DFT results

r2SCAN on HSE06 geometries predicts that a vacancy on the O sublattice neighboring a Mg dopant on a Si site in low quartz (SiO₂) (charge -1, spin 1/2, about C1 symmetry, nucleus: O with 1 Si at 1.56 Å and 1 Mg at 1.84 Å, 3.38 Å from the atom with the most spin) has a CQ(¹⁷O) of -2.41 MHz and a N↑ − N↓ in the atom's Voronoi cell of 0.023 electrons.